Simulation summary

Task: estimate the SevenNet-0 (machine-learned potential) result for B20 FeSi (uniaxial strain ∥ [001]: -3%).
Answer: E(ε) − E(0) 4.775 meV/atom and longitudinal stress in uniaxial tension (+) or compression (−) -4.864 GPa

Task: estimate the CHGNet 0.3.0 (machine-learned potential) result for double perovskite La2MgO6Ti (uniaxial strain ∥ [100]: -0.8%).
Answer: E(ε) − E(0) 0.393 meV/atom and longitudinal stress in uniaxial tension (+) or compression (−) -1.239 GPa

Task: estimate the PET-MAD-S 1.6 (machine-learned potential) result for In3Ga3As5Sb (Cm) (+2.25% uniaxial strain along [010]).
Answer: E(ε) − E(0) 3.121 meV/atom and longitudinal stress in uniaxial tension (+) or compression (−) 1.714 GPa

Q: What does LDA give for rhombohedral indium aluminum oxide InAlO3 (No. 155) ((10-10) in-plane biaxial strain of -3.6%)?
A: The E(ε) − E(0) is 29.78 meV/atom and the mean in-plane normal stress in the tension-positive convention is -13.04 GPa.

Q: What does SevenNet-0 (machine-learned potential) give for orthorhombic cadmium zinc selenide CdZn3Se4 (No. 25) ((100) in-plane biaxial strain of +1.2%)?
A: The E(ε) − E(0) is 2.011 meV/atom and the mean in-plane normal stress in the tension-positive convention is 1.062 GPa.

Q: What does PBE give for tetragonal gallium aluminum antimonide Ga2AlSb3 (No. 119) (shear strain of +2.25% between the [110] and [001] directions)?
A: The E(ε) − E(0) is 1.706 meV/atom and the shear stress τ is 0.807 GPa.

Q: What does PET-MAD-S 1.6+D3(BJ) (machine-learned potential) give for Al2Se2ClBr (Pmm2) (+2.4% biaxial strain in the (001) plane, other dimensions held)?
A: The E(ε) − E(0) is 11.26 meV/atom and the mean in-plane normal stress in the tension-positive convention is 3.179 GPa.

Task: estimate the MACE-MPA-0 (machine-learned potential) result for monoclinic palladium chromium oxide PdCrO2 (No. 12) (uniaxial strain ∥ [010]: +1.5%).
Answer: E(ε) − E(0) 1.438 meV/atom and longitudinal stress in uniaxial tension (+) or compression (−) 2.544 GPa

Q: What does PBE give for VFe2Al (Fm-3m) (-2% biaxial strain in the (110) plane)?
A: The E(ε) − E(0) is 14.38 meV/atom and the mean in-plane normal stress in the tension-positive convention is -10.06 GPa.

Q: What does PBE give for orthorhombic lead titanium oxide PbTiO3 (No. 38) ((001) in-plane biaxial strain of -0.75%)?
A: The E(ε) − E(0) is 1.507 meV/atom and the mean in-plane normal stress in the tension-positive convention is -2.224 GPa.

Task: estimate the r2SCAN result for tetragonal Ga3S4Sb (No. 139) ((001) in-plane biaxial strain of -1.5%).
Answer: E(ε) − E(0) 3.925 meV/atom and mean in-plane normal stress in the tension-positive convention -2.183 GPa

Task: estimate the MACE-MPA-0+D3(BJ) (machine-learned potential) result for tetragonal AsGa3Sb2 (No. 119) (uniaxial strain ∥ [001]: +2.4%).
Answer: E(ε) − E(0) 2.108 meV/atom and longitudinal stress in uniaxial tension (+) or compression (−) 1.093 GPa

Q: What does PBEsol give for rhombohedral HgIn intermetallic (No. 166) ((0001) in-plane biaxial strain of +1.2%) (remark: doubtful)?
A: The E(ε) − E(0) is 1.544 meV/atom.

Task: estimate the Stillinger-Weber (force field) result for Cd2HgZn2S5 (Cm) (+1% uniaxial strain along [010], other dimensions held).
Answer: E(ε) − E(0) 0.903 meV/atom and longitudinal stress in uniaxial tension (+) or compression (−) 1.292 GPa

Q: What does PET-OMat-S (machine-learned potential) give for trigonal Pd3AuSn2 intermetallic (No. 164) (uniaxial strain ∥ [1-100]: +1%)?
A: The E(ε) − E(0) is 0.303 meV/atom and the longitudinal stress in uniaxial tension (+) or compression (−) is 0.550 GPa.

Task: estimate the CHGNet 0.3.0 (machine-learned potential) result for monoclinic Ge3N8Si3 (No. 9) ((001) in-plane biaxial strain of +3%).
Answer: E(ε) − E(0) 18.34 meV/atom and mean in-plane normal stress in the tension-positive convention 8.326 GPa

Q: What does PBEsol give for monoclinic CO4Si (No. 4) ((001) in-plane biaxial strain of +1.2%)?
A: The E(ε) − E(0) is 0.908 meV/atom and the mean in-plane normal stress in the tension-positive convention is 1.690 GPa.

Task: estimate the PBEsol result for orthorhombic Al2Bi3In2P (No. 25) ((010) in-plane biaxial strain of +1.2%).
Answer: E(ε) − E(0) 2.315 meV/atom and mean in-plane normal stress in the tension-positive convention 0.927 GPa

Task: estimate the PBEsol result for rhombohedral As6Ga2In5P (No. 160) (+1.5% biaxial strain in (0001), no Poisson relaxation).
Answer: E(ε) − E(0) 4.916 meV/atom and mean in-plane normal stress in the tension-positive convention 1.999 GPa

Q: What does PET-MAD-S 1.6 (machine-learned potential) give for Ru7Pt3 (Amm2) (-2.4% uniaxial strain along [001])?
A: The E(ε) − E(0) is 9.541 meV/atom and the longitudinal stress in uniaxial tension (+) or compression (−) is -9.099 GPa.

Task: estimate the PBE result for orthorhombic hafnium zirconium oxide Hf3ZrO8 (No. 25) ((100) in-plane biaxial strain of +2.4%).
Answer: E(ε) − E(0) 8.798 meV/atom and mean in-plane normal stress in the tension-positive convention 4.994 GPa

Q: What does MACE-MPA-0 (machine-learned potential) give for CsKO (F-43m) (+0.8% biaxial strain in the (111) plane)?
A: The E(ε) − E(0) is -0.204 meV/atom and the mean in-plane normal stress in the tension-positive convention is -0.109 GPa.

Task: estimate the AM05 result for tetragonal barium titanium tin oxide Ba2TiSnO6 (No. 123) (+2% biaxial strain in (001), no Poisson relaxation).
Answer: E(ε) − E(0) 10.96 meV/atom and mean in-plane normal stress in the tension-positive convention 6.733 GPa

Q: What does BKS (force field) give for stishovite (SiO2) (P42/mnm) (-2.4% uniaxial strain along [110])?
A: The E(ε) − E(0) is 9.260 meV/atom and the longitudinal stress in uniaxial tension (+) or compression (−) is -16.64 GPa.